Computed values

According to r²SCAN, the (010) surface of NiPdSi$_{2}$ (P2$_{1}$/m, no. 11) (6.8 Å thick film) has a WF of 4.68 eV.
According to r²SCAN, the (101) surface of TiSb2 (I4/mcm) (10.8 Å film) has a WF of 4.32 eV.
According to PW91, the (010) surface of PdPtTe$_{4}$ (P2$_{1}$/c, no. 14) (9.9 Å thick film) has a WF of 4.48 eV.
According to PBE, a F-on-C substitution (FC) (4-fold site) in a sheet of Pb$_{3}$SiC$_{2}$ (1-in-8 replacement) (remark: doubtful) has a WF of 4.44 eV.
According to PBEsol, a thin film exposing the (001) face of NbTa$_{2}$Si$_{6}$ (t$_{film}$ ≈ 13 Å, surface ∥ parent {0001}_hex) has a WF of 4.23 eV.
According to PBEsol, the (100) surface of Mo4Re (C2/m) (12.7 Å film) has a WF of 4.16 eV.
According to r²SCAN, the (001) surface of FeCo (P2/c, no. 13) (8.0 Å thick film) has a WF of 4.35 eV.
At the PBEsol level, the (11$\bar{2}$0) surface of CuAl (R$\bar{3}$m, no. 166) (8.2 Å thick film) shows a WF of 4.52 eV.